First-principles data

Compound, Symmetry, System, Functional, Mean atomic volume [A^3/atom]
In₂Al₅As₄Sb₃, R3m, uniaxial strain ε = +1.5% along [0001], SOGGA, 27.0